compound, space group, system, functional, result, measured
Ga₂Zn₆Mg, #71, -, r2SCAN meta-GGA, imaginary part of the dielectric constant due to interband transitions at 3 eV 9.1; imaginary part of the dielectric constant due to interband transitions at 5 eV 1.6, -
Au₅CuY₆, #65, -, r2SCAN meta-GGA, Bader partial charge averaged over Y sites 1.70 e; Bader partial charge averaged over Cu sites -1.21 e; Bader partial charge averaged over Au sites -1.80 e, -
dioptase (CuSiO₃·H₂O), -, -, r2SCAN meta-GGA, "first-order pressure coefficient of the electronic gap 5.4 meV/GPa; calculated change in band gap per unit volumetric strain -0.54 eV; calculated change in the smallest direct energy gap per unit volumetric strain -0.46 eV; normalized volume derivative of the magnetic moment, (V/M)(dM/dV) -0.02; bulk modulus 99.6 GPa", -
AuY₂As, #63, -, r2SCAN meta-GGA, electronic density of states at the Fermi level N(E_F) 0.39 per eV per atom, -
RbZr₂As₃O₁₂, #167, -, r2SCAN meta-GGA, in-plane electron effective mass m*_ab 5.7 m0; electron mass parallel to the c-axis 4.9 m0, -
AlCoSc, #189, -, r2SCAN meta-GGA, EFG tensor eigenvalue V_zz for Sc -1.17 ×10²¹ V/m²; (V_xx − V_yy)/V_zz at the Sc site 0.34; Sc NQCC (absolute value) 6.22 MHz; frequency of the uppermost Sc NQR line 1.32 MHz; EFG tensor eigenvalue V_zz for Al -0.85 ×10²¹ V/m²; (V_xx − V_yy)/V_zz at the Al site 0.28, -
SrIrZnGa, R3m, -, r2SCAN meta-GGA, EFG tensor eigenvalue V_zz for Sr -8.81 ×10²¹ V/m²; (V_xx − V_yy)/V_zz at the Sr site 0.00; Sr NQCC (absolute value) 65.0 MHz; frequency of the uppermost Sr NQR line 10.8 MHz; EFG tensor eigenvalue V_zz for Zn 9.91 ×10²¹ V/m²; (V_xx − V_yy)/V_zz at the Zn site 0.00, -
CoMnScSi₂, #119, -, r2SCAN meta-GGA, free-carrier plasma energy without interband screening 3.63 eV; lowest unscreened intraband plasma energy over electric-field directions 3.02 eV; lowest plasmon energy 17.68 eV; fraction of incident sunlight absorbed by an opaque specimen 46 %; VLT (10 nm film) 28 %; spectral width of the indefinite-permittivity range 0.00 eV, -
CuSc₆As₂, #189, -, r2SCAN meta-GGA, Sc-3d N(E_F) per eV per Sc atom 0.69; Cu-3d N(E_F) per eV per Cu atom 0.097; As-4s N(E_F) per eV per As atom 0.007; As-4p N(E_F) per eV per As atom 0.052, -
arsenopyrite-type RuSbTe, #14, -, HSE06 hybrid DFT, calculated min. direct gap 1.26 eV; bandgap calculated with spin–orbit coupling (SOC) 1.06 eV; calculated SOC-corrected minimum direct gap 1.26 eV, band gap = 0.5 eV
monoclinic iron orthoniobate, #13, -, r2SCAN+U, C44 76.2 GPa; C55 108 GPa; C66 65.8 GPa; C15 -7.8 GPa; C25 -15.0 GPa; C35 -24.7 GPa, -
thorium(IV) selenite (Th(SeO₃)₂), #14, -, r2SCAN meta-GGA, EFG tensor eigenvalue V_zz for Th 18.6 ×10²¹ V/m²; (V_xx − V_yy)/V_zz at the Th site 0.84; Th NQCC (absolute value) 1397 MHz; frequency of the uppermost Th NQR line 379 MHz, -
RbLiNpBr6, P-31c, -, r2SCAN+rVV10 shifted to the HSE06 gap, "threshold energy for direct absorption of 1 per micrometer 3.28 eV; calculated onset energy in excess of the band gap E_g 0.03 eV; threshold energy for direct absorption of 10 per micrometer 3.88 eV; α at 589 nm (direct transitions only) 0.00 per μm; ideal solar cell efficiency η (thickness L = 0.5 μm, direct absorption) 0.9 %", -
Fe₄VZr, #216, -, r2SCAN meta-GGA, Zr-4d N(E_F) per eV per Zr atom 0.91; V-3d N(E_F) per eV per V atom 1.51; Fe-3d N(E_F) per eV per Fe atom 0.71, -
ThRb₅F₉, #36, -, r2SCAN meta-GGA, energy above hull (E_hull) 0.0 meV atom⁻¹; cohesive energy (E_coh) 4.65 eV/atom; calculated density 4.60 g/cm3; formation energy with SOC -3.481 eV/atom, -
RuCo₂ScB, #123, Ru-99 Mossbauer data, r2SCAN meta-GGA, isomer shift at Ru nuclei with respect to a metallic Ru absorber -0.18 mm/s; quadrupolar coupling constant at the Ru nucleus -0.80 mm/s; EFG tensor eigenvalue V_zz for Ru -10.3 ×10²¹ V/m²; (V_xx − V_yy)/V_zz at the Ru site 0.00, -
C₅H₈N₁₀, #4, -, r2SCAN+rVV10, C11 17.3 GPa; C12 11.6 GPa; C13 11.9 GPa; C22 25.4 GPa; C23 19.5 GPa; C33 25.8 GPa, -
C₂₀H₈N₂S₄, #4, -, r2SCAN+rVV10, n-type DOS effective mass 4.8 m0; effective density of states at the conduction band edge at 300 K 2.7e+20 per cm³; E_CB2 − E_CB1 0.06 eV; hole effective mass 11 m0; DOS effective mass m*_DOS (holes) 11 m0; hole effective density of states (Nv) at 300 K 9.3e+20 per cm³, -
Al₉Ni₂Ca, #141, -, r2SCAN meta-GGA, plasma frequency 3.19 eV; root-mean-square Fermi velocity 4.36 ×10⁵ m/s; ρ_0 × λ 23.3 ×10⁻¹⁶ Ω m²; minimum plasma frequency 2.98 eV; plasma frequency along the direction where it is highest 3.56 eV; figure of merit ρλ along the optimal transport axis 18.8 ×10⁻¹⁶ Ω m², -
NpLiF₆, #12, -, r2SCAN+U, distance between the nearest lithium and fluorine atoms 2.00 Å; distance between the nearest neptunium and fluorine atoms 2.07 Å, -
Sc₈C₄O, #166, -, r2SCAN meta-GGA, average imaginary part of the interband relative permittivity (800–2500 nm) 14, -
SnAuLaCa, #216, -, r2SCAN meta-GGA, V/N 27.8 Å³ per atom, -
Sn₂In₂Mg, #127, -, r2SCAN meta-GGA, per-atom electron population of the occupied In(5s) states 1.5; In 5s-band center vs. E_F (occupied states) -4.52 eV; per-atom electron population of the occupied In(5p) states 1.8; In 5p-band center vs. E_F (occupied states) -3.55 eV; per-atom electron population of the occupied Sn(5s) states 1.5; Sn 5s-band center vs. E_F (occupied states) -7.03 eV, -
BaPb2Sn3Se6, C2/m, -, r2SCAN+rVV10, centroid of the occupied Sn 5s PDOS (E_VBM = 0) -5.74 eV; per-atom electron population of the occupied Sn(5p) states 1.7; per-atom electron population of the occupied Se(4p) states 4.7; centroid of the occupied Se 4p PDOS (E_VBM = 0) -2.63 eV, -
SnGa₃Cu₄La₂, #115, -, r2SCAN meta-GGA, heat of formation -0.48 eV/atom, -
Pd₁₂FeTi₃, #123, -, r2SCAN meta-GGA, K_0 194 GPa, -
FeSmB₄, #55, -, r2SCAN meta-GGA, site-averaged Fe spin moment (incl. induced contributions) 1.55 μ_B, -
AuNaKP, #11, -, r2SCAN+rVV10, electron effective mass m* 0.21 m0, -
Cu₂HfSc₃, #123, -, r2SCAN meta-GGA, magnetization M 0.00 μB per atom, -
ordered Hf₀.₅Zr₀.₅N, #194, -, r2SCAN meta-GGA, electronic density of states at the Fermi level N(E_F) 0.061 per eV per atom, -
Zn₅Ag₂, #12, -, r2SCAN meta-GGA, reflectance (λ = 450 nm) 75 %; reflectance (λ = 550 nm) 76 %; reflectance (λ = 633 nm) 77 %; reflectance (λ = 650 nm) 77 %, -
Al₃CrHf₂, #166, -, r2SCAN meta-GGA, Cr NQCC (absolute value) 10.2 MHz; frequency of the uppermost Cr NQR line 5.08 MHz; EFG tensor eigenvalue V_zz for Al -1.60 ×10²¹ V/m²; (V_xx − V_yy)/V_zz at the Al site 0.09; Al NQCC (absolute value) 5.66 MHz; frequency of the uppermost Al NQR line 1.70 MHz, -